Computed values

formula & case & theory & remark & result \\
\hline
bare Cu(111) slab & reaction IMe → C5H7N2* + H* (by C-H scission; IMe = 1,3-dimethylimidazol-2-ylidene), simulation cell cross-section 0.88 nm² & RPBE//r²SCAN+rVV10 & r2SCAN+rVV10 missed its lab check on barriers & surface reaction barrier starting from the adsorbed state 1.39 eV; E$_{TS}$ relative to the separated reactants 1.03 eV \\
H-terminated Si(100)-(2×1), one H per dimer atom & etch step (*Ge)(*Si)(*SiH)SiF + HF(g) → (*Ge)(*SiH)SiF2 + *SiH (HF breaking the Si-Si back bond; Ge in place of one of the site's Si neighbours), 1.18 nm^2 surface supercell & ωB97M-V//r²SCAN+rVV10 & r2SCAN+rVV10 missed its lab check on barriers & E(TS) − E(adsorbed state) 1.77 eV; transition state energy with respect to the separated reactants 1.40 eV; reverse barrier 2.32 eV \\
(101)-oriented alpha-cristobalite SiO$_2$ with a silanol number of 4.9 OH/nm2 (all single silanols) & reaction O-H* + SiH3(NiPr2) → O-SiH2(NiPr2)* + H2 (first ligand exchange), slab area 1.63 nm² per cell & HSE06-D3(BJ)//r²SCAN+rVV10 & r2SCAN+rVV10 missed its lab check on barriers & E$_{act}$ (adsorbed reactants → TS) 1.63 eV; TS energy relative to isolated reactants 0.76 eV; back-reaction barrier from the surface-bound products 2.29 eV; effective barrier with desorption included (largest climb from any state to a later one along the reaction path) 1.63 eV \\
bare Ru(0001) & reaction HfCp(NMe2)3 → C11H22HfN3* + H* (by C-H scission; HfCp(NMe2)3 = (cyclopentadienyl)tris(dimethylamido)hafnium) at a full inhibitor layer of CF3COOH (bound by CF3COOH → C2O2F3* + ½ H2; 6.3 per nm²), 1.57 nm² cell & r²SCAN+rVV10 & not checked against measurements; from a constrained structure, not a true saddle; the adsorbed precursor is ionized, so this holds only at about one per cell; the inhibitors move aside, over an unknown barrier & surface reaction barrier starting from the adsorbed state 4.90 eV \\
clean m-HfO$_2$($\bar{1}$11) & ligand transfer O* + CF4 → O-CF3* + F*, which hands F to a top Hf atom (originally bonded to 6 O), 1.31 nm^2 surface supercell & r²SCAN+rVV10 & not checked against measurements & E(TS) − E(adsorbed state) 2.00 eV; transition state energy with respect to the separated reactants 1.57 eV; reverse barrier 3.79 eV; overall barrier height, max(E$_j$ − E$_i$) for state j after state i 2.00 eV \\
bare Mo(110) & reaction tBuCOOH → C5H9O* + O* + H* (in which further bonds part too; tBuCOOH = pivalic acid), 1.12 nm² cell & RPBE//r²SCAN+rVV10 & r2SCAN+rVV10 missed its lab check on barriers & surface reaction barrier starting from the adsorbed state 0.49 eV; E$_{TS}$ relative to the separated reactants 0.18 eV \\
a-Si$_3$N$_4$ with 4.3 NH$_2$/nm² and 4.3 NH/nm² & reaction N-H* + Ge2H6 → N-GeH3* + GeH4, simulation cell cross-section 1.16 nm² & ωB97M-V//r²SCAN+rVV10 & r2SCAN+rVV10 missed its lab check on barriers; its edge-sharing tetrahedra may be unusually reactive; one patch of a glass that a learned potential made; the slab has a lower form & surface reaction barrier starting from the adsorbed state 1.59 eV; E$_{TS}$ relative to the separated reactants 1.03 eV \\
Na$_2$Si$_2$O$_5$ (amorphous) & reaction Na-O + H2O → Na-OH + H-O of one molecule with one Na-O bond, one representative site: d(Na–O) = 2.23 Å, attacked Na neighbors 5 O, leaving O neighbors 1 Si + 3 Na, ∠Na–O–X = 97°, 97°, 134° from this bond & r²SCAN on r²SCAN+rVV10 geometries & barely checked against measurements; a learned potential made the glass; other bonds change too; probably about 0.2 eV too low, to judge by coupled cluster on molecules; the search is unsure in glasses with a metal; includes the molecule's move from another atom, where it may react more easily; the attacked bond doesn't fully break & E$_a$ (from the molecule's lowest state next to the bond) 1.65 eV \\